S-doped Σ9 (221)[1-10] symmetric tilt grain boundary of fcc Rh, one solute atom per 0.87 nm² / RPBE (remark: the same calculation in r2SCAN missed its lab check) / segregation energy from a substitutional site in bulk Rh (negative if bound) (most stable site) -1.48 eV
Rh(111)/Si-terminated 3C-SiC(111) coincidence interface containing Al, substituting for Rh 1.0 Å from the interface plane, one solute atom per 0.75 nm², matched at 4:3 surface cells, rotated by 30°, SiC strained by 0.7% and 0.7% / r2SCAN meta-GGA (remark: not checked against measurements; an idealized interface, with no sites tried inside the SiC) / segregation energy from a substitutional site in bulk Rh (negative if bound) 0.01 eV
Cl at the coincidence interface of Rh(111) with TiN(001), substituting on the most open Rh site, one solute atom per 1.00 nm², matched at 16:11 surface cells, rotated by 4.3°, TiN strained by 2.4% and -0.8% / r2SCAN meta-GGA (remark: not checked against measurements; an idealized interface, with no sites tried inside the TiN) / segregation energy from a substitutional site in bulk Rh (negative if bound) -0.74 eV
Si at the Rh/β-Si3N4 coincidence phase boundary, (111) plane of Rh against (0001) plane of β-Si3N4, substituting for Rh 0.8 Å from the interface plane, one solute atom per 1.56 nm², matched at 25:3 surface cells, rotated by 30°, Si3N4 strained by 2% and 2% / r2SCAN meta-GGA (remark: not checked against measurements; an idealized interface, with no sites tried inside the Si3N4) / segregation energy from a substitutional site in bulk Rh (negative if bound) -0.23 eV